First-principles data

compound	symmetry	theory	avg. distance from Cu to its 8 NNs [Å]
Mg4Cu2AuGe	C2/m, #12	r2SCAN meta-GGA	2.777
CuAu3Ag2In4Sn2	Fmm2, #42	r2SCAN meta-GGA	2.694
Ca6Cu2PdAu3	Cmmm, #65	r2SCAN meta-GGA	3.079
Ba2Pt4Cu5Au	Cmmm, #65	r2SCAN meta-GGA	2.680
Zr4Cu2Au2AlGa3	Cmm2	r2SCAN meta-GGA	2.610
Ag4Cu5	C2/m	r2SCAN meta-GGA	2.538